Computed values

- FrGaS2 [C2/c], (100) surface, film 10.3 angstroms in thickness: r2SCAN CBM depth below vacuum 2.2 eV
- In4Ag3AuAs8 [P-1]: PBEsol mean nearest-neighbour (NN) distance of silver for a coordination number of 6 2.741 Å
- VAlF5 [Immm], (001) surface, film 3.8 angstroms in thickness: HSE06 CBM depth below vacuum 5.6 eV
- BaMgF4 [Cmc21]: BEEF-vdW (remark: doubtful: it includes the strain energy of another functional's geometry) ΔHf -3.9 eV/atom
- Fe2CoPtB2 [Fmm2], (110) surface, film 5.5 angstroms in thickness: PET-OMat-S (machine-learned potential) E_surf 2.1 J m-2
- NaCr5Se8 [C2/m], neutral Se vacancy (site 4 of 4), 28-atom cell: PBEsol (remark: doubtful: it relaxed to a cell whose proportions differ from the given one's by over 8%) net spin magnetisation per cell 31.87 μB, maximum local spin moment 3.294 μB
- Tl2Cu2ZrS4 [C2/m]: PBEsol lowest zone-centre optic mode frequency (negative when imaginary) 32.80 cm^-1
- Ti6Ga2P [P-62m], indium-for-gallium substitution, 1 in every 6 substituted: r2SCAN density of states within about 0.4 eV of the Fermi energy 0.876 states/eV per atom
- CoPdNi2 [I-4m2]: PBEsol density of states within about 0.4 eV of the Fermi energy 1.315 states/eV per atom, spin polarization ratio near the Fermi energy -63.41 %, maximum local spin moment 1.834 μB
- CsYbI3 [Pnma], (001) surface, film 16.6 angstroms in thickness: HSEsol (remark: 4f levels left out) calculated minimum direct band gap 4.639 eV
- Pb2SO4F2 [C2/c]: r2SCAN calculated minimum direct band gap 4.330 eV
- Ti4Rh4AsP3 [P-43m]: PBEsol electron effective mass 0.58 m0
- Ag3CuAl3 [I4mm], (110) surface, 4.2 Å film: r2SCAN+rVV10 E_surf 1.2 J m-2
- Cd4S3Te [Cm], (010) surface, film 10.6 angstroms in thickness: BLYP VBM depth below vacuum 5.4 eV
- Ca3SiO [Imma], Ta substituting for Ca (10-fold site), 1 in 18: GAM (remark: doubtful: the moment doesn't fit the electron count, so bands are partly filled on this k-mesh) net spin magnetisation per cell 2.378 μB, maximum local spin moment 1.215 μB
- Ba2Sc2O5 [P4/mmm], lead-for-barium substitution (8-fold site), 1 in every 8 substituted: r2SCAN cell length a 4.145 Å, c-axis length 8.264 Å, average nearest-neighbor distance at the 8-coordinate dopant site 2.812 Å, volumetric strain based on volume per atom 0.109 %
- BeHgZn3Te5 [Imm2], (100) surface, film 8.5 angstroms in thickness: HSE06 VBM depth below vacuum 5.4 eV
- HfNiGe [P63mc]: PBEsol V/N 15 Å3/atom
- Ti4Ru5Al [P4/mmm]: PBEsol density of states within about 0.2 eV of the Fermi energy 0.278 states/eV per atom
- Zr5CuSb3 [P63/mcm], gold-for-copper substitution, 1 in every 4 substituted: HISS density of states within about 0.4 eV of the Fermi energy 0.419 states/eV per atom
- Au3Cu2 [I4/mmm], (110) surface, 6.0 Å film: WC WF 4.9 eV
- TaW3Mo2N6 [P3m1]: SevenNet-0 (machine-learned potential) Hill-averaged shear modulus GH 33.91 GPa, Hill-averaged Young's modulus 97.35 GPa, single-crystal elastic constant C11 304.0 GPa, single-crystal elastic constant C12 197.2 GPa, single-crystal elastic constant C13 201.9 GPa, single-crystal elastic constant C33 515.9 GPa
- TaCo6Si6 [P6/mmm], (10-11) surface, 10.9 Å film: r2SCAN density of states within about 0.2 eV of the Fermi energy 0.545 states/eV per atom
- Ta2Nb2Ir [Fmmm]: rMS-RPBEl density of states within about 0.4 eV of the Fermi energy 0.666 states/eV per atom